Computed values

ωB97M-V/SMD//B3LYP-D4 with 12 explicit outer waters plus a DLPNO-CCSD(T) correction found without them gives the aqueous half-reaction [SeO2(OH)2] + 2 e⁻ ⇌ [SeO3]²⁻ + H2O (remark: the method's mean absolute error on like measurements is 0.09 V; a structure keeps a stray imaginary mode; a species often fell apart among outer waters) a standard reduction potential on the SHE scale of 0.79 V.

HSE06 hybrid DFT predicts that a silver interstitial defect in alpha-quartz silica (space group P3<sub>2</sub>21, trigonal) (charge 0, spin 1/2, about C2 symmetry, nucleus: Ag with 4 O at 2.36 to 2.58 Å and 1 Si at 2.46 Å, part of the defect and with the most spin) (remark: transition-metal guests' couplings missed their lab check; this charge is never the stable one; the orbital term is left out, and may be large) has a ¹⁰⁷Ag dipolar hyperfine coupling T (A<sub>∥</sub> = a<sub>iso</sub> + 2T) of -7.23 MHz.